DFT results

Q: What does binary-encounter-Bethe (BEB) theory on Hartree-Fock orbitals with an ωB97M-V threshold give for gaseous MoO2I2 (name: diiododioxomolybdenum) (remark: not checked against measurements; Hartree-Fock's electronic state may differ from DFT's)?
A: The electron collisional ionisation rate coefficient in a Maxwellian plasma with kT_e = 2 eV is 4.3e-16 m³/s, the electron collisional ionisation rate coefficient in a Maxwellian plasma with kT_e = 3 eV is 3.6e-15 m³/s, the electron collisional ionisation rate coefficient in a Maxwellian plasma with kT_e = 5 eV is 2.3e-14 m³/s and the electron collisional ionisation rate coefficient in a Maxwellian plasma with kT_e = 10 eV is 1.1e-13 m³/s.

Q: What does harmonic transition-state theory on RPBE//rev-vdW-DF2 give for the dissociation of Si3H8* into SiH3SiHSiH3* and H* on the Si-terminated TiSi(210) surface (lattice parameters b < c < a) (remark: it probably has a faster way to split)?
A: The log10 of the reverse rate constant in s⁻¹ at 300 °C, per site at unit coverages is 7.6 and the log₁₀ of the surface reaction probability per collision from the gas phase at 300 °C is -3.1.

Task: estimate the HSE06 result for O interstitial in amorphous Ga-Zn-O (Ga:Zn = 2:1) (at a site where it rests at charge 0 as a peroxide ion, with O bonded to Ga at 1.92 Å, Zn at 1.96 Å, and O bonded to Ga at 1.87 Å) (remark: a learned potential made the glass; not checked against measurements, and a related check on crystals missed; one site in one model).
Answer: transition level ε(0/2-) measured from the VBM 0.90 eV

Q: What does HSE06 ΔSCF on r²SCAN geometries give for a Zn atom (with a share of the trapped electrons; neighbours O at 1.92 and 2.02 Å; nearest metal Zn at 2.32 Å; 4.16 Å from the defect) at interstitial H (charge -1; as a hydroxyl; nearest metals Zn at 2.4 Å, Zn at 2.4 Å, Zn at 2.5 Å, Zn at 2.5 Å and Ga at 2.6 Å) in amorphous InGaZnO4 with a low mass density of 4.75 g cm⁻³ (remark: not checked against measurements; a learned potential made the glass; it may ionize in a larger cell; metals trap two of the electrons, and in HSE06 such forms are almost never as stable as charge +1; without the cell's charged background, about 0.2 eV higher per unit of positive charge)?
A: The Zn 2p binding energy relative to the average for zinc in the defect-free film is -0.45 eV.